compound; space group; system; method; electron effective mass m* [mₑ]
C6Al2Cl10N2S4; P-1, no. 2; at 1.5 GPa; DFT (LDA); 1.35